DFT results

[DFT-LDA] HfZr3Co4Pt4In4 (P-43m, No. 215) (remark: doubtful: it includes the strain energy of another functional's geometry): ΔHf = -0.52 eV per atom
[r2SCAN meta-GGA] SbRhF6 (R-3) (remark: doubtful: it relaxed to a cell whose proportions differ from the given one's by over 8%): ΔHf = -2.09 eV per atom
[HSE06 hybrid DFT] FePtSe4 (P21/c) (remark: doubtful: it relaxed to a cell whose proportions differ from the given one's by over 8%): ΔHf = -0.16 eV per atom
[r2SCAN meta-GGA] In2Ga2N3As (R3m, No. 160): ΔHf = -0.17 eV per atom
[r2SCAN meta-GGA] Ge5Si7C4 (Pm, No. 6): ΔHf = 0.32 eV per atom
[HSE06 hybrid DFT] Co4P4Se3S (R3, No. 146): ΔHf = -0.49 eV per atom
[GGA-PBEsol] Cd2TiO4 (P4322): ΔHf = -1.94 eV per atom
[HSE06 hybrid DFT] V2GaS4 (I41/amd, No. 141) (remark: doubtful: it includes the strain energy of another functional's geometry): ΔHf = -1.24 eV per atom